Calculated properties

| Compound | Space group | Functional | Remark | Relative permittivity ε_r (electronic contribution, averaged over directions) | Directionally averaged long-wavelength refractive index |
|---|---|---|---|---|---|
| ordered Ga0.5Al0.5P | I-42d, tetragonal | BLYP | - | 9.319 | 3.053 |
| Sr2Y3ScO8 | Pmn21, orthorhombic | r²SCAN | - | 3.949 | 1.987 |
| RbP3 | I4/mcm, tetragonal | GGA-PBEsol | doubtful | 5.878 | 2.425 |
| Al2Te3 | Cc, monoclinic | r²SCAN+D3(BJ) | - | 7.094 | 2.663 |